Calculated properties

CdSr2H6 (Fm-3m) by r2SCAN+D3(BJ) (remark: without LO-TO splitting) => highest optical phonon frequency at Γ 1325 cm⁻¹
PdTi3 (Pm-3n) by PET-OMAD-S (machine-learned potential) (remark: without LO-TO splitting) => highest optical phonon frequency at Γ 277 cm⁻¹
Sr2SbSnAs (P21/m) by GGA-PBEsol (remark: without LO-TO splitting) => highest optical phonon frequency at Γ 190 cm⁻¹
GaAgGeSe4 (I-4) by GGA-PBEsol (remark: without LO-TO splitting) => highest optical phonon frequency at Γ 273 cm⁻¹
RhNaRb2I4Br2 (C2/m) by r²SCAN (remark: without LO-TO splitting) => highest optical phonon frequency at Γ 234 cm⁻¹
ordered In0.5Al0.5Sb (P-4m2), +1.6% (001) biaxial strain by HSE06 (remark: without LO-TO splitting) => highest optical phonon frequency at Γ 317 cm⁻¹
TaGe2 (P6222), at a pressure of 10 GPa by PET-OMAD-S (machine-learned potential) (remark: without LO-TO splitting) => highest optical phonon frequency at Γ 269 cm⁻¹
YCsO2 (P63/mmc) by r²SCAN (remark: without LO-TO splitting) => highest optical phonon frequency at Γ 498 cm⁻¹
Ga2ZnMgBa (I-4m2), uniaxial strain ∥ [110]: +2% by MACE-MPA-0 (machine-learned potential) (remark: without LO-TO splitting) => highest optical phonon frequency at Γ 207 cm⁻¹
AlB2-type YSi2 by r²SCAN (remark: without LO-TO splitting) => highest optical phonon frequency at Γ 409 cm⁻¹
Li2HfCl6 (P-31m), on the lattice of Li2HfBr6 by LDA (remark: without LO-TO splitting) => highest optical phonon frequency at Γ 327 cm⁻¹
CaZn2O3 (Immm) by MACE-MPA-0 (machine-learned potential) (remark: without LO-TO splitting) => highest optical phonon frequency at Γ 578 cm⁻¹
VGe2 (I4/mmm) by LDA (remark: without LO-TO splitting) => highest optical phonon frequency at Γ 252 cm⁻¹
TiGeAs (I4mm) by PET-OMat-S (machine-learned potential) (remark: without LO-TO splitting) => highest optical phonon frequency at Γ 234 cm⁻¹
TiAu2BaTe4 (I222) by PET-MAD-S 1.6 (machine-learned potential) (remark: doubtful: it relaxed to a cell whose proportions differ from the given one's by over 8%; without LO-TO splitting) => highest optical phonon frequency at Γ 274 cm⁻¹
PdCu4Au (F-43m) by HSE06 (remark: without LO-TO splitting) => highest optical phonon frequency at Γ 336 cm⁻¹